| crystal | space group | theory | result |
|---|---|---|---|
| SrRh6SiBi3 | P-6m2 | DFT (r2SCAN) | ħω_p 3.08 eV; Fermi velocity v_F (rms) 4.46 ×10⁵ m/s; resistivity–mean free path product (ρλ) 24.1 ×10⁻¹⁶ Ω m²; plasma frequency along the direction where it is lowest 2.80 eV; ω_p,max 3.21 eV; resistivity–mean free path product along the best axis 22.2 ×10⁻¹⁶ Ω m² |
| Sr3Cu2TaO9 (strontium copper tantalum oxide) | P-3m1 | DFT (r2SCAN) | logarithmic derivative of the magnetic moment with respect to volume 4.89; bulk modulus 156 GPa |